With r2SCAN, we obtain for B diffusion along the coherent interface of W(001) with TiN(001) (matched at 1:1 surface cells, rotated by 0°, TiN strained by 5.9% and 5.9%) (remark: this method missed its lab check; an idealized interface) an excess energy of B on a substitutional site over the most favorable B configuration there of 1.97 eV and an energy penalty for interstitial occupancy by B relative to its most stable state there of 0.00 eV.